DFT results

compound; space group; theory; surface energy [J/m2]
(10-10) SnTi2N surface; #194; r²SCAN; 1.22